Simulation summary

O6PbSrTiZr [#25] (on the lattice of BaSrZrTiO6) was studied in PBE+U, where its theoretical smallest direct gap equals 3.117 eV.
Al2As2GaSb [#119] was studied in LDA, where its hole mass (harmonic mean over directions) equals 0.158 m_e.
Within PET-OMat-S (machine-learned potential), As2Ga3InSb2 [#38] is found to have an elastic Debye temperature of 250.2 K.
Within r2SCAN, NbO6Sr2Ti [#123] (+1.6% uniaxial strain along [110]) is found to have a mean transverse strain of -0.431 %.